Simulation summary

Task: estimate the hybrid DFT (HSE06) result for the neutral point defect V_Ca (8-fold site) in Ca3IrSn3 in P-1 (28-atom simulation cell, with respect to the elemental phases) (remark: doubtful: it includes the strain energy of another functional's geometry).
Answer: E_form 2.89 eV

Q: What does hybrid DFT (HSE06) give for the point defect O_F in Rb2CaZnF6 in Fm-3m (sublattice concentration 1/24)?
A: The calculated largest gap near E_F is 3.925 eV, the calculated electronic gap between occupied and empty levels is 3.060 eV, the total spin magnetic moment of the cell is 1 μB and the highest spin magnetic moment among all atomic sites is 0.742 μB.

Task: estimate the DFT-PBEsol result for Ti2Te3 (010) in C2/m (t_film = 7.5 Å).
Answer: specific surface energy 0.88 J/m^2

Q: What does DFT-PBEsol give for the (11-20) surface of Ca2NH in R-3m (3.5 Å film)?
A: The E_vac − E_CBM is 1.15 eV.